DFT results

Within LDA, rhombohedral Co$_{7}$Mo$_{3}$Ti$_{3}$ (R3m, no. 160) ((11$\bar{2}$0) biaxial strain, ε = -1.5%) is found to have an average DOS within approximately ±0.4 eV of the Fermi level of 1.347 states/eV per atom.